Calculated properties

Formula, Space group, System, Functional, Remark, Result
VSn2S6, P-3m1, +1.5% uniaxial strain along [0001], rev-vdW-DF2, -, average volume per atom 21.4 Å³ per atom
trigonal NbWSSe3, P3m1, -, DFT (LDA), -, theoretical energy band gap 0.00 eV
hexagonal La-Pd compound LaPd5, P6/mmm, with the lattice vectors of LaCo5, DFT-r2SCAN, -, "near-Fermi-level density of states (DOS, window half-width ≈ 0.2 eV) 0.558 states/eV per atom"
SnGeN2, Ima2, -, DFT-PBE, -, a-axis lattice constant 5.708 Å; b lattice parameter 7.811 Å; c-axis lattice parameter 5.154 Å; ρ_calc 6.340 g cm⁻³; mean distance to the closest neighbouring atom 1.975 Å; shortest N nearest-neighbour distance 1.845 Å
hexagonal Ti3Co3Si2Ge, P-6, (0001)-plane biaxial strain: -2%, DFT-PBEsol, -, "near-Fermi-level density of states (DOS, window half-width ≈ 0.2 eV) 0.658 states/eV per atom; total energy per atom referenced to zero strain 10.08 meV atom⁻¹; mean in-plane stress σ_∥ (positive = tensile) -6.551 GPa"
hexagonal Ru-Co compound Ru3Co, P-6m2, -, DFT-PBEsol, doubtful, in-plane ρλ product 4.838 10⁻¹⁶ Ω m²; ρ × λ parallel to the c axis 6.252 10⁻¹⁶ Ω m²; spin polarization near E_F -11.50 %
tetragonal PbSiS4, I-4, with the lattice vectors of GeSiS4, DFT-PBEsol, -, "theoretical direct gap E_g,dir 0.684 eV"
hexagonal hafnium(III) nitride, P6_3/mmc, under uniaxial strain of -0.8% in the [0001] direction, DFT-PBE, -, average Poisson strain 0.148 %